PET-OMat-S (machine-learned potential) predicts that rhombohedral Ca2PI in R-3m has a formation energy of -1.47 eV per atom.
PET-OMAD-S (machine-learned potential) predicts that beta-W-type InNb3 has a formation energy of -0.01 eV per atom.
r²SCAN predicts that trigonal HgCd2La3 in P-3m1 has a formation energy of -0.45 eV per atom.
GGA-PBEsol gives tetragonal Al2CuRh in P4/mmm a formation energy of -0.66 eV per atom.
PET-OMAD-S (machine-learned potential) gives cubic ordered CuI0.25Br0.75 in P-43m a formation energy of -0.29 eV per atom.
GGA-PBEsol gives rhombohedral ordered Zr0.5Ti0.5N in R3m a formation energy of -1.50 eV per atom.
GGA-PBEsol gives trigonal AlGaBP3 in P3m1 a formation energy of -0.23 eV per atom.
LDA gives tetragonal ordered InP0.5Sb0.5 in P-4m2 a formation energy of -0.11 eV per atom.
LDA gives tetragonal Zr2TiN3 in I4/mmm a formation energy of -2.13 eV per atom.
MACE-MPA-0 (machine-learned potential) gives Zr2HfCN2 in I4/mmm a formation energy of -1.55 eV per atom.
PET-OMat-S (machine-learned potential) predicts that tetragonal TiSiN in I41md has a formation energy of -0.50 eV per atom.
r²SCAN gives ZrTaC2 in P-6m2 a formation energy of -0.76 eV per atom.
LDA predicts that Sc2Fe in I4/mcm has a formation energy of -0.14 eV per atom.
PET-OMAD-S (machine-learned potential) gives trigonal TiTaSi in P3m1 a formation energy of -0.16 eV per atom.
GGA-PBE gives trigonal WHfC in P3m1 a formation energy of -0.45 eV per atom.
PET-OMat-S (machine-learned potential) predicts that cubic ordered Ta0.5Nb0.5Al in Fm-3m has a formation energy of 0.02 eV per atom.
GGA-PBEsol gives cubic ordered BaSe0.75S0.25 in Pm-3m a formation energy of -2.07 eV per atom.